Computed values

| Crystal | Symmetry | Case | Theory | Remark | Result |
|---|---|---|---|---|---|
| WMoS3Se | No. 156 | - | GFN1-xTB (tight binding) | - | cell volume per atom 17.7 A^3/atom |
| ReSTe | No. 160 | - | LDA | - | density of states within about 0.2 eV of the Fermi energy 0.812 states/eV per atom; mean Fermi velocity ⟨v_F⟩ 2.860 10⁵ m/s |
| LiAgB2H8 | P3m1 | - | PET-MAD-S 1.6 (machine-learned potential) | without LO-TO splitting | ω_max(Γ) 2602 1/cm |
| YAl6InN8 | No. 12 | P = 12 GPa | PBE | - | theoretical bandgap energy 2.46 eV |
| CdTe | No. 194 | - | r2SCAN+rVV10 | - | density of states within about 0.2 eV of the Fermi energy 0.151 states/eV per atom; mean Fermi velocity ⟨v_F⟩ 4.619 10⁵ m/s |
| LaB6 | No. 221 | P = 7.5 GPa | PET-MAD-S 1.6 (machine-learned potential) | - | lowest optical-branch frequency at the BZ center (negative for an imaginary mode) 156.0 1/cm |
| CdO | - | free-standing 2D crystal | PBEsol | - | density of states within about 0.2 eV of the Fermi energy 0.083 states/eV per atom |
| HgCd2S2Se | No. 156 | - | PBE | - | theoretical bandgap energy 0.00 eV |